Calculated properties

With PBEsol+SOC, we obtain for Ru3MnTa2 [#123] a DOS near EF (about ±0.4 eV) of 0.650 states/eV per atom, a largest atomic spin magnetic moment of 3.569 Bohr magnetons and a maximum on-site orbital magnetic moment (absolute value) of 0.028 Bohr magnetons.
Calculations on Cl incorporated on the P sublattice (Cl_P) (3-fold site) in Ni12Y2P7 [#174] (substitution level 1/14) with r2SCAN+rVV10 yield a DOS near EF (about ±0.4 eV) of 0.555 states/eV per atom.
Calculations on V2TiSe6 [#12] with r2SCAN+D3(BJ) yield a net spin moment of 0.26 μB/atom.
With EAM (force field), we obtain for the (110) surface of TaPd2Cu [P4/mmm] (6.0 Å film) an E_surf of 1.59 J/m^2.
Calculations on the (110) surface of CrIr5 [P4/mmm] (5.7 Å film) with PBEsol+DMFT yield a computed Eg of 0.00 eV.
Measurements on FeTaO4 (P42/mnm) find an ordered moment of 2.96 μB (for Fe, 77 K). Calculations on FeTaO4 [C2/m] with WC yield a largest atomic spin magnetic moment of 3.972 Bohr magnetons.
With PBEsol, we obtain for a neutral Nb antisite on the Al site (Nb_Al) (8-fold site) in Al3Co2Nb [#123] (24 atoms/cell) a DOS near EF (about ±0.4 eV) of 0.559 states/eV per atom.
With PET-OMat-S (machine-learned potential), we obtain for Pb incorporated on the Ag sublattice (Pb_Ag) in Al3Cu4Ag [#51] (substitution level 1/4) a ΔE_sub of 1.75 eV.
With HSE06, we obtain for MoVTa [#74] a DOS near EF (about ±0.4 eV) of 0.370 states/eV per atom.
With r²SCAN, we obtain for a neutral Hf-on-Zr antisite in Hf2ZrCr2N5 [R-3m] (40-atom cell, from the pure elements) an E_f of 0.21 eV.
With PET-OMat-S (machine-learned potential), we obtain for MoCo8 [I4/mmm] a c44 of 141.5 GPa, a ν_VRH of 0.270, a speed of sound (longitudinal, polycrystalline) of 5.709 km/s, a polycrystalline transverse sound velocity of 3.205 km/s and a Debye temperature from elastic constants of 474.5 K.
Calculations on Al incorporated on the Sb sublattice (Al_Sb) in Pd6Ge2Sb [#157] (substitution level 1/6) with BEEF-vdW yield a DOS near EF (about ±0.4 eV) of 0.211 states/eV per atom.
Calculations on CoTi5 [#194] with SevenNet-l3i5 (machine-learned potential) yield a formation energy from the elements of -0.09 eV per atom.
With HSE06, we obtain for the (11-20) face of LaKS2 [#166] (d_slab = 6.4 Å) an E_surf of 0.75 J/m^2.
With r2SCAN+rVV10, we obtain for Co incorporated on the S sublattice (Co_S) (site 3 of 3) in TiS3 [#11] (substitution level 1/24) a net spin magnetic moment per cell of 1 Bohr magnetons and a largest atomic spin magnetic moment of 1.819 Bohr magnetons.
With PET-MAD-S 1.6 (machine-learned potential), we obtain for a neutral Ba-site vacancy (V_Ba) in Al4SrBa [#216] (24-atom simulation cell, with respect to the elemental phases) an E_f of 2.12 eV.
Calculations on the (11-20) face of SnPbTe2 [#160] (d_slab = 8.8 Å) with PET-OMat-S (machine-learned potential) yield an E_surf of 0.23 J/m^2.
Calculations on Sc2ZnSnN4 [Pm] with HSE06 yield a computed largest gap near EF of 2.013 eV and a computed E_gap (HOMO-LUMO) of 2.013 eV.
Calculations on the (11-20) face of Cu2YMg2Ge2 [#166] (d_slab = 6.3 Å) with HSE06 yield a computed Eg of 0.00 eV.
With r2SCAN+rVV10+SOC, we obtain for Ti2Hf2N [#65] a V/N of 16.4 A^3/atom.
With PET-OMat-S (machine-learned potential), we obtain for Ga2CoTi6 [#189] a formation energy from the elements of -0.38 eV per atom.
Calculations on the (101) surface of V2Sn [I4/mmm] (15.2 Å film) with MACE-MPA-0 (machine-learned potential) yield an E_surf of 1.66 J/m^2.
Experimentally, AlMnGe (P4/nmm) has an ordered moment of 1.7 μB (Cu2Sb type, for Mn, M(I) site). Calculations on Cu2Sb-type AlMnGe with rev-vdW-DF2 yield a DOS near EF (about ±0.4 eV) of 0.529 states/eV per atom, a spin polarization P close to the Fermi level of -17.96 % and a largest atomic spin magnetic moment of 2.081 Bohr magnetons.
With PBEsol, we obtain for Mo9NiSi6 [C2] a DOS near EF (about ±0.4 eV) of 0.618 states/eV per atom.
With r²SCAN, we obtain for the (10-10) face of Hg2U [#191] (d_slab = 17.6 Å) a net spin moment of 1.22 μB/atom.
With HSE06, we obtain for S substituting for Sb (site 2 of 3) in Ga5Al2P4Sb3 [Cm] (1 in 9) a computed largest gap near EF of 0.364 eV and a computed E_gap (HOMO-LUMO) of 0.000 eV.
With PBEsol, we obtain for the (11-20) face of AuHf4C2P [#187] (d_slab = 6.6 Å) a work function φ of 3.64 eV.
Calculations on Sn2AsTe [#164] with r²SCAN yield an a-axis lattice constant of 4.223 Å and a lattice parameter c of 21.45 Å.
Calculations on Hg incorporated on the Al sublattice (Hg_Al) (8-fold site) in Al9Ag2Ca3 [#12] (substitution level 1/18) with HSE06 yield a DOS near EF (about ±0.4 eV) of 0.209 states/eV per atom.
With r²SCAN, we obtain for the (100) surface of Hg2SeTe [Pmn21] (9.0 Å film) a mean nearest-neighbour distance of 2.657 Å, a slab thickness d between the centres of the outermost atoms of 7.491 Å and a smallest interatomic separation of 2.594 Å.
Calculations on Ta substituting for Nb in ZrNb3O6 [R-3] (1 in 12) with DD-r2SCANH yield a computed largest gap near EF of 2.254 eV and a computed E_gap (HOMO-LUMO) of 2.254 eV.
With PBEsol, we obtain for Ni4PtFeMn4 [#83] an a-axis lattice constant of 6.631 Å, a lattice parameter c of 2.768 Å, a D_calc of 9.622 g/cm³, a mean nearest-neighbour distance of 2.468 Å and a smallest interatomic separation of 2.440 Å.